First-principles data

Formula	Space group	Case	Functional	Atomic volume [A^3/atom]
MgGeN2	P3m1, #156	biaxially strained by +1% in the (0001) plane	RPBE	13
Al4AsPS3	P-6m2, #187	-	DFT-r2SCAN	19
Ga6AlSb2As5	Cm	-	PBEsol+D3(BJ)	24
MgZn5O6	P3m1, #156	biaxially strained by +2% in the (0001) plane	DFT-PBEsol	12